Q: What does PBEsol give for a two-dimensional structure of Hf2Zr2TeS4Se3?
A: The mixing enthalpy ΔH_mix with respect to Hf2Zr2S5Se3 and Hf2Zr2Te5Se3 in the same 2D structure is -1.143 meV/atom.